rutile (titania), chromium substitutional on titanium (Cr_Ti), net spin 2 μB at charge 0 and 3 μB at charge -1 by DD-r²SCAN (remark: depends on the cell's size) → ΔQ (0/-1) 3.12 amu^½ Å, largest atom displacement on changing charge state, 0/-1 0.16 Å
amorphous mixed oxide of indium, gallium and zinc in the atomic proportions 1:4:1, In atom (neighbours O at 2.10, 2.10, 2.12, 2.12 and 2.13 Å; nearest metal Ga at 3.23 Å; 4.43 Å from the defect) at an O vacancy holding one H (charge 0; as H on metal; the missing O was bonded to 3 Ga and 1 Zn; nearest metals Ga at 1.7 Å, Ga at 1.9 Å, Ga at 2.5 Å, Zn at 2.7 Å and Ga at 3.6 Å) by DFT (r2SCAN) (remark: not checked against measurements; a learned potential made the glass; it may ionize in a larger cell; this method's Ga and In couplings were 30 to 70% too small in two measured radicals; the isotropic part lacks core polarization; this form is never the stable one in HSE06) → isotropic hyperfine constant A_iso of ¹¹⁵In 78.7 MHz, ¹¹⁵In hyperfine interaction along the principal axis of weakest coupling 78.1 MHz, second-strongest principal hyperfine coupling to the indium-115 nucleus 78.3 MHz, ¹¹⁵In hyperfine coupling tensor principal component (largest in magnitude) 79.7 MHz
reaction MoCp2Cl2* → Mo(cyclo[CCHCHCHCH])CpCl2* + H* on Mo(110) precovered with 11.4 Si per nm², 1.75 nm² cell by r²SCAN+rVV10//rev-vdW-DF2 (remark: the same calculation in rev-vdW-DF2 missed its lab check on clean surfaces' barriers; the surface itself rearranges; it binds differently on the clean surface) → ΔETS relative to the clean surface (gas-phase reference for both) 2.61 eV
non-crystalline In-Ga oxide of metal composition In:Ga = 1:5, Ga atom (bonded to 5 O; to 4 O without the defect; 2.77 Å from the defect) at interstitial H (charge -1; as a hydroxyl; nearest metals Ga at 2.4 Å, Ga at 2.7 Å, In at 2.7 Å, Ga at 2.8 Å and In at 3.2 Å) by DFT (r2SCAN) (remark: such values missed their lab check; a learned potential made the glass; it may ionize in a larger cell; metals trap two of the electrons, and in HSE06 such forms are almost never as stable as charge +1) → quadrupole interaction constant C_Q of the ⁷¹Ga nucleus -21.1 MHz, asymmetry parameter of the nuclear quadrupole interaction 0.04
gas-phase oxidative addition Mo(EtCp)2 + CH4 → MoH(EtCp)2(CH3) by ωB97M-V//ωB97X-D3(BJ) (remark: this method missed its lab check on activation energies) → ΔH‡ (298 K, singlet path, vs. separated reactants) 63.3 kJ/mol
(Pb, Ta) co-doped anatase TiO₂ (1 Pb_Ti + 2 Ta_Ti in 16 f.u.), lowest arrangement found, stress-free, space group P1, the ideal anatase cell's axes a ≤ b, single domain at 0 K and fixed strain by r²SCAN+rVV10 with PBEsol's Born charges and ε∞ (remark: this method missed its lab check; the cell is polar, so this may be a frozen ferroelectric's response) → Tr(ε_static)/3 36.2, static dielectric constant along a 39.4, total (electronic + ionic) dielectric constant along b 46.6, static k value in the c direction 22.7
bare Rh(111), band of the in-plane vibration of H bonded to three Rh (the lower in wavenumber of 2 such; one mode per cell) at the reacting site before the step Cl* + H* → HCl (earlier: HCl dissociates at a bond to H), 1.0 nm² cell by r²SCAN+rVV10 (remark: such values missed their lab check in r2SCAN+rVV10) → harm. freq. 747 1/cm, harmonic wavenumber after deuteration (H → D) 528 1/cm
hydroxylated α-phase Al₂O₃(0001) at 15.3 bridging OH per nm², reaction O-H* + O-W(NtBu)2(NMe2)* → (O)2W(NtBu)2* + HNMe2 (later ligand exchange; following O-H* + W(NtBu)2(NMe2)2 → O-W(NtBu)2(NMe2)* + HNMe2; the grafted W is bonded to one O and two OH of the surface), 1.37 nm² cell by rev-vdW-DF2//r²SCAN+rVV10 (remark: not checked against measurements) → reaction energy to separated products at the most favourable site found 0.83 eV, ΔEr to the adsorbed state, before desorption -0.09 eV
porous OSG (SiCOH) with CH3/Si = 2/3 (Si₂₇C₁₈O₄₅H₅₄ cell), reaction Si-O + CH3OH → Si-OCH3 + H-O of one molecule with one Si-O bond, at one 1.62 Å bond picked as typical, with the attacked Si bonded to 3 O and 1 C, and the leaving O to 2 Si at an angle of 139° to the bond, with the molecule beside it, before it reacts by r²SCAN+rVV10 (remark: the glass is a bond-switching model) → distance between the attacked Si and the leaving O 1.62 Å, distance of the molecule's oxygen atom from the attacked silicon atom 3.71 Å, d(O_molecule–H_transferred) 0.97 Å, separation between the departing oxygen and the hydrogen being transferred 2.79 Å
free-standing 1H-MoS₂ monolayer with one top-face S monovacancy and a single H atom on the sheet by transition-state theory on HSE06-D3(BJ) on r²SCAN+rVV10 geometries (remark: not checked against measurements; rough, by a factor of ten or more; no tunnelling) → log10 of the rate of crossing the barrier through the sheet in s⁻¹, from where it lands from above, 25 °C -22.5, log10 of the rate of crossing the barrier through the sheet in s⁻¹, from where it lands from above, 400 °C -2.7
hydroxylated α-cristobalite SiO₂(101) (single silanols, 4.9 OH/nm²), gain peak (mostly the O-H stretch of OH bonded to Si) in the infrared difference spectrum (after less before, reacting groups only, field normal to the surface, 20 cm-1 line width) of the step O-HfI3* + H → O-HfI2* + HI (earlier: HfI4 binds at O-H and loses I as HI), 1.6 nm² cell by r²SCAN+rVV10 (remark: not checked against measurements; the product may have lower forms) → IR band strength gained per cell, quoted for a single line with the same peak height 42 km/mol
gas-phase ion-pair production with cation rearrangement (e⁻ + SbH₂(NiPr₂) → SbH₂⁻ + NiPr₂⁺ + e⁻) by B2GP-PLYP-D3(BJ)//ωB97X-D3(BJ) (remark: not checked against measurements) → thermochemical threshold Eth(0 K) 5.34 eV
4H-carborundum, palladium substitutional on silicon (Pd_Si), 4H polytype, charge -2, spin 1, on the hexagonal site of Si, about C3v symmetry, nucleus: Si with 4 C at 1.83 to 1.90 Å, 3.07 Å from the atom with the most spin, mean of 6 alike by hybrid DFT (HSE06) (remark: the ground state is unsure; the isotropic part lacks core polarization) → isotropic hyperfine interaction with the ²⁹Si nucleus 1.98 MHz, silicon-29 dipolar hyperfine coupling constant (A∥ − A_iso)/2 -0.25 MHz
amorphous Ga-Zn oxide (Ga:Zn = 1:2), H atom (neighbours Zn at 1.53 Å (which has 3 O); nearest O at 2.81 and 2.86 Å) at an O vacancy holding two H (charge 0; as two H on metals; the missing O was bonded to 1 Ga and 3 Zn; nearest metals Ga at 1.8 Å, Zn at 2.1 Å, Zn at 2.2 Å, Zn at 3.1 Å and Zn at 3.2 Å) by HSE06 on r²SCAN geometries (remark: such values missed their lab check, which had only other elements; a learned potential made the glass; includes a lasting rearrangement of the glass) → C_Q(²H) 0.072 MHz, asymmetry parameter of the nuclear quadrupole interaction 0.04
SiH₃CH₃* → SiH₂CH₃* + H* step on Si-terminated NbSi₂(101̄2) at a CH₃O precoverage of 7.8 nm⁻², 1.53 nm² cell by RPBE//rev-vdW-DF2 (remark: the surface itself rearranges; an adsorbed state may be short-lived; the layer rearranges into a higher form than its reference, and a lower one may exist; the barrier may be far too high, as the top wasn't joined to the reactant; no saddle, as the path falls straight to the products) → height of the proposed path's energy maximum above the individually adsorbed products 0.68 eV
diffusion of the pair of substitutional Pt and a vacancy on Ni sites along the Σ3 (111)[1-10] symmetric tilt grain boundary in CsCl-type NiAl by RPBE (remark: not checked against measurements) → segregation energy of the defect from the NiAl lattice interior (negative = trapped at the boundary) -0.40 eV